Computed values

Ba2RhAgIn6 [P-3m1] / r2SCAN / lightness in the CIE L*a*b* color space 75 / a* (CIELAB colour) 5 / colour coordinate b* -6 / C* (CIELAB color) 8
Zr3RhIr2Zn3 [P-62m] / r2SCAN / lightness in the CIE L*a*b* color space 75 / a* (CIELAB colour) 0.00 / colour coordinate b* -6 / C* (CIELAB color) 6
SrLa2Sn9 [P4/mmm] / r2SCAN / lightness in the CIE L*a*b* color space 89 / a* (CIELAB colour) 1 / colour coordinate b* 4 / C* (CIELAB color) 4
Pt4Cu5Al [P-1] / r2SCAN / lightness in the CIE L*a*b* color space 82 / a* (CIELAB colour) -1 / colour coordinate b* 3 / C* (CIELAB color) 3
YCo2P2 [P4/nmm] / r2SCAN / lightness in the CIE L*a*b* color space 74 / a* (CIELAB colour) -3 / colour coordinate b* 3 / C* (CIELAB color) 4
Sc4Au5In [P4/mmm] / r2SCAN / lightness in the CIE L*a*b* color space 76 / a* (CIELAB colour) 2 / colour coordinate b* 9 / C* (CIELAB color) 9
Y3RuRh2 [P4/mmm] / r2SCAN / lightness in the CIE L*a*b* color space 72 / a* (CIELAB colour) 4 / colour coordinate b* 7 / C* (CIELAB color) 8
BaAu2BiSb [P21/m] / r²SCAN+rVV10 / lightness in the CIE L*a*b* color space 75 / a* (CIELAB colour) 3 / colour coordinate b* -2 / C* (CIELAB color) 4
SrPdAu4 [F-43m] / r2SCAN / lightness in the CIE L*a*b* color space 80 / a* (CIELAB colour) 7 / colour coordinate b* 6 / C* (CIELAB color) 9
ScCu8In3 [R3m] / r2SCAN / lightness in the CIE L*a*b* color space 85 / a* (CIELAB colour) 1 / colour coordinate b* 5 / C* (CIELAB color) 5
HfAu4Ga [Cmmm] / r2SCAN / lightness in the CIE L*a*b* color space 77 / a* (CIELAB colour) -1 / colour coordinate b* -2 / C* (CIELAB color) 2
BaSn2Bi [Cmcm] / r²SCAN+rVV10 / lightness in the CIE L*a*b* color space 79 / a* (CIELAB colour) -1 / colour coordinate b* 0.00 / C* (CIELAB color) 1